Calculated properties

- η2-AlCu: r²SCAN lattice constant a 11.98 Å, lattice constant b 4.062 Å, lattice constant c 6.853 Å, β of the conventional cell 124.9 °
- cubic diamond (carbon), (111) surface plane, 12.3 Å slab, dangling bonds saturated with H: PBEsol distance between the film's outermost nuclei other than H 10.73 Å, shortest distance between two atoms other than H 1.530 Å
- Ga7AlAs8 (space group Cm), neutral Ga vacancy (site 1 of 5), 32-atom cell, from the pure elements: MACE-MPA-0 (machine-learned potential) defect formation energy 2.48 eV
- SiC (space group P3m1), (11-20) surface, 4.6 Å film: HSE06 work function 4.84 eV [observed: SiC (phase not stated): work function = 3.5 eV (apparent (Richardson) work function, thermionic emission)]
- Sc2Pt3Si2 (space group Pbam), (010) surface plane, 4.4 Å thin film: PBE work function 3.78 eV
- PdNi3Si4 (space group Pm), Fe dopant on a Ni site (site 3 of 3), 1/12 substitution: PBEsol density of states within about 0.4 eV of the Fermi level 0.295 states/eV per atom
- Y2CSe (space group R-3m), (11-20) surface plane, 5.6 Å thin film: PBEsol surface energy 1.71 J/m²
- ScRuP (space group P-62m), neutral P antisite on the Ru site, simulation box of 27 atoms: LDA density of states within about 0.4 eV of the Fermi level 0.388 states/eV per atom
- ferroelectric orthorhombic hafnia, neutral Hf vacancy, simulation box of 24 atoms: PBE (remark: doubtful: the moment doesn't fit the electron count, so bands are partly filled on this k-mesh) computed widest gap near the Fermi level 4.281 eV, computed gap between filled and empty levels 0.000 eV [observed: undoped HfO2 (monoclinic, P21/c): band gap = 5.7 eV]
- PtAuSn8 (space group C222), (010) surface plane, 17.6 Å thin film: SevenNet-0 (machine-learned potential) surface energy 0.17 J/m²
- Ba3B6Sn2O16 (space group P-1): PBE volume 13.1 Å³ per atom
- ThPd4Al8 (space group I4/mmm): r²SCAN density of states within about 0.4 eV of the Fermi level 0.319 states/eV per atom